Simulation summary

Formula	Space group	System	Functional	Remark	Result
the aqueous cleavage of the Ta-N bond of TaO(OH)2-NHTaO(OH)2 (a cluster model of the oxidised surface of a nitride of Ta) by H3PO4	-	3 further explicit waters, etchant at 1 mol/L, a path on which the metal first binds the new group	ωB97M-V/C-PCM//B3LYP-D4	this method missed its lab check; the change with temperature is unreliable; another path, with a much lower barrier, may be taken instead; rough, as its top isn't a saddle; the metal has fewer neighbors than in many solids, so may react far more easily than its film; the metal may hold too few waters; ωB97M-V's barriers on metals are below measured ones; forms with a further bridge, which can be much lower, were left out	decadic logarithm of the Eyring–Polanyi rate per bond in s⁻¹ at 80 °C with etchant at 1 mol dm⁻³ 4.7; decadic logarithm of the Eyring–Polanyi rate per bond in s⁻¹ at 160 °C with etchant at 1 mol dm⁻³ 6.4
gas-phase dissociative ionization e⁻ + Ru(vtms)(CO)4 → Ru(vtms)(CO)3 + CO⁺ + 2 e⁻	-	vtms: vinyltrimethylsilane	ωB97M-V//ωB97X-D3(BJ)	not checked against measurements	reaction threshold energy from thermochemistry at 0 K 15.40 eV
Si(110) surface with all other surface sites capped by H	-	reaction PH3(g) → PH2* + H* (dissociative adsorption) at two top atoms that face each other across a trough (bare Si and bare Si), in-plane supercell area 1.25 nm²	r2SCAN+rVV10	-	ZPE contribution to the adsorption energy of the precursor state before reaction 0.09 eV; zero-point vibrational contribution to the energy of reaction, with the separated reactants as the zero of energy and the product as the final state 0.06 eV
yttrium aluminum garnet (YAG)	-	B-on-Al substitution, Wyckoff position 24d, coordinated by 4 O at an average distance of 1.77 Å	r2SCAN with HSE06 band edges + a polaron self-interaction correction	a charge may not be stable	mean phonon energy Eph for capture of an electron by the +1 charge state 60 meV; lower limit of the Huang-Rhys parameter for electron capture at q = +1 27.3
O substituting for N at the Σ5 (310)[001] symmetric tilt grain boundary in rock-salt TiN	-	most stable site, one solute atom per 0.57 nm²	DFT-r2SCAN	-	closest O-Ti separation at the solute atom 2.05 angstrom; closest O-N separation at the solute atom 2.82 angstrom; Bader partial charge of the O impurity atom -1.40 e; Voronoi volume of the O solute 11.7 Å^3
aqueous oxidation of the Si-P bond of SiH2(OH)-PH2 (a cluster model of phosphorus-doped silicon) by ClO⁻	-	3 additional explicit water molecules, 1 M etchant, single-step oxidation, alternative to the lowest pathway found	ωB97M-V/C-PCM//B3LYP-D4	this method missed its lab check; only the oxidant's O transfer was searched, and its Cl transfer may be much faster	Gibbs free energy of activation ΔG‡ at 25 °C for the greatest climb from the reactants or any previously reached minimum 55.3 kJ mol⁻¹
GaAl3P4	P-43m	Ba on Al's site, an ordered alloy	DFT-HSE06	a lower state may be missing; a further charge may be stable; not checked against measurements	lower limit of the stable charge states -1 e
amorphous Ga2O3	-	O atom (bonded to 3 Ga at 1.79 to 1.94 Å), pristine, quenched model 8	r2SCAN with semicore states	such values missed their lab check; a learned potential made the glass	oxygen-17 quadrupolar coupling C_Q 4.78 MHz
SiH2Cl2* → SiHCl2* + H* step on Si-terminated NiSi2(111) at a PF3 precoverage of 1.7 nm⁻²	-	slab cell with a surface area of 1.15 nm²	harmonic transition-state theory on r2SCAN+rVV10//rev-vdW-DF2	the same calculation in rev-vdW-DF2 missed its lab check on clean surfaces' barriers; an adsorbed state may be short-lived	log10(k1/s⁻¹), forward step, T = 200 °C 7.3; log10(k1/s⁻¹), forward step, T = 300 °C 8.1; log10(k1/s⁻¹), forward step, T = 400 °C 8.7; log10(k_rev/s⁻¹) at 300 °C, per site at unit coverages -1.0
zinc-blende gallium arsenide	No. 216	Ir-on-Ga substitution, charge +1, spin 1/2, about C3v symmetry, nucleus: Ga with 4 As at 2.45 to 2.46 Å, 7.02 Å from the atom with the most spin, mean of 3 alike	DD-PBE0 on HSE06 geometries	sensitive to the k-mesh	N↑ − N↓ in the atom's Voronoi cell 0.004 electrons
amorphous In-Ga-Zn oxide (In:Ga:Zn = 1:2:1)	-	Ga atom (bonded to 4 O at 1.84 to 1.98 Å), defect-free, quenched sample 5	r2SCAN with semicore states	such values missed their lab check; a learned potential made the glass	C_Q (e²qQ/h) of ⁷¹Ga 25.3 MHz
4H-SiC	P63mc	interstitial Rh, 4H polytype, charge +2, spin 1/2, about Cs symmetry, nucleus: Si with 4 C at 1.87 to 1.89 Å, 3.74 Å from the atom with the most spin	PBEsol on HSE06 geometries	the isotropic part lacks core polarization	isotropic hyperfine constant a(²⁹Si) -22.3 MHz; axial component b of the ²⁹Si hyperfine tensor (A∥ = a + 2b) -1.83 MHz
hexagonal lanthana	-	defect pair of a Zr-on-La substitution and interstitial O, charge 0, spin 1/2, about Cs symmetry, nucleus: O with 1 O at 2.12 Å and 5 La at 2.42 to 2.99 Å, with the most spin	DFT-HSE06	this charge is never the stable one	smallest-magnitude principal value of the ¹⁷O hyperfine tensor -26.1 MHz; ¹⁷O HFC principal value Aii (second largest in magnitude) -26.1 MHz; largest-magnitude principal value of the ¹⁷O hyperfine tensor -259 MHz; core-polarization contribution to the ¹⁷O isotropic hyperfine coupling constant 67.9 MHz
zinc-blende SiGe	F-43m	Ag on Si's site, an ordered alloy, charge 0, spin 1/2, about Cs symmetry, nucleus: Ge with 3 Si at 2.38 to 2.40 Å and 1 Ag at 2.54 Å, with the most spin, mean of 2 alike	r2SCAN on HSE06 geometries	not the lowest state that a search found; not HSE06's ground state; may be spin-contaminated; sensitive to the k-mesh	N↑ − N↓ in the atom's Voronoi cell 0.216 electrons
gas-phase reaction TiI(OMe)3 → Ti(OMe)3 + I	-	-	a collision-limit estimate on ωB97M-V//PBE0-D3(BJ)	not checked against measurements; unsure, as CCSD(T) disagrees	upper-limit estimate of log10(k∞ / s⁻¹) at T = 200 °C -10.1; upper-limit estimate of log10(k∞ / s⁻¹) at T = 300 °C -5.3; upper-limit estimate of log10(k∞ / s⁻¹) at T = 400 °C -1.9
short-circuited Ru(0001)/wurtzite Al0.86B0.14N(0001)/Ru(0001) capacitor	-	8-cation-layer film, minority cations ordered in zigzag chains, hcp-Ru electrodes strained to the film lattice, monodomain	PBEsol on r2SCAN+rVV10 geometries	the same calculation in HSE06 missed its lab check; an interface reacted	electron barrier height for polarization directed away from the interface 2.45 eV; electron barrier height for polarization directed toward the interface 3.08 eV; hole SBH at the interface on the tail side of the polarization vector 2.04 eV; hole Schottky barrier height with polarization pointing toward the interface 1.41 eV
gaseous RhH(chd)	-	name: (1,3-cyclohexadiene)hydridorhodium	G0W0@ωB97X-D3(BJ)//ωB97X-D3(BJ)	not checked against measurements	binding energy of occupied level 13, counted from the highest, with levels of like energy grouped 16.7 eV; binding energy of occupied level 14, counted from the highest, with levels of like energy grouped 17.4 eV; binding energy of occupied level 15, counted from the highest, with levels of like energy grouped 19.7 eV; binding energy of occupied level 16, counted from the highest, with levels of like energy grouped 20.3 eV; binding energy of occupied level 17, counted from the highest, with levels of like energy grouped 23.8 eV; binding energy of occupied level 18, counted from the highest, with levels of like energy grouped 26.4 eV
a single Mo adatom on Cu(111) with Cr in a quarter of its top layer	-	-	DFT-PBEsol	not checked against measurements; the search for paths was incomplete; a saddle lies slightly off the traced path; a lower route may have been missed; functionals disagree on its spin; the added element's arrangement is assumed	minimum activation energy for surface diffusion by hopping 1.346 eV; activation barrier for atomic exchange between the adatom and the surface layer 1.410 eV
amorphous In-Zn oxide (In:Zn = 1:2)	-	O atom (bonded to 1 In and 3 Zn; 3.60 Å from the defect) at an O vacancy with one H 4.2 Å away (charge -1; as H on metal; the missing O was bonded to 2 In and 2 Zn; the metals nearest to the vacant site are In at 1.6 Å, Zn at 2.0 Å, Zn at 2.5 Å, In at 3.1 Å and Zn at 3.3 Å)	LAK on r2SCAN geometries	such values missed their lab check; a learned potential made the glass; it may ionize in a larger cell; metals trap two of the electrons, and in HSE06 such forms are almost never as stable as charge +1; the sign means little, as η is near 1	oxygen-17 quadrupolar coupling C_Q 2.42 MHz
platinum dialuminide	No. 225	Fe-on-Pt substitution, chemical-potential range limited by precipitation of the pure elements or by vacancies forming spontaneously, without other compounds as competing phases	optB86b-vdW on r2SCAN geometries	not checked against measurements	dissolution energy of Fe from bulk Fe (Pt-rich) 2.54 eV; dissolution energy of Fe from bulk Fe (Al-rich) -0.11 eV
amorphous In-Ga-Zn-O (In:Ga:Zn = 3:1:1)	-	In atom (bonded to 5 O; 2.50 Å from the defect) at an O vacancy with one H 2.8 Å away (charge -1; as H on metal; the missing O was bonded to 3 In and 1 Ga; the metals nearest to the vacant site are Ga at 1.4 Å, In at 2.0 Å, In at 2.5 Å, In at 3.6 Å and Ga at 3.9 Å)	LAK on r2SCAN geometries	such values missed their lab check, which had only other elements; a learned potential made the glass; metals trap two of the electrons, and in HSE06 such forms are almost never as stable as charge +1	quadrupole coupling constant C_Q of ¹¹⁵In -211 MHz
strained H:Si(001)-2×1 (ε∥ = −3.0%)	-	neutral S atom on Si's site, A_cell = 2.22 nm²	r2SCAN+rVV10	a carrier lies partly on the slab's underside; includes a rearrangement of the surface; the dopant has lost some of that site's bonds	Hirshfeld charge of the S atom (in the third atomic layer (between the dimer rows)) -0.12 e; Hirshfeld charge of the S atom (in the fourth atomic layer (between the dimer rows)) -0.07 e
cyclo[CH2CH2CHCHCH2CHCHCH]* → cyclo[CCH2CH2CHCHCHCH2CH]* + H* on Ir(100)	-	-	optB88-vdW//rev-vdW-DF2	the same calculation in rev-vdW-DF2 missed its lab check	transition-state energy relative to the adsorbed reactant 0.70 eV
ZrSe2 under SnSSe (Se-Sn-S from the bottom), AbC CaB-stacked bilayer	-	anion positions in capital letters, lowest plane first, strained to remove the lattice mismatch	rev-vdW-DF2	not checked against measurements; sensitive to the choice of valence shells	stacking energy relative to AbC AbC 87.30 meV per unit cell; vertical distance between the nearest atomic planes of adjacent layers 3.635 angstrom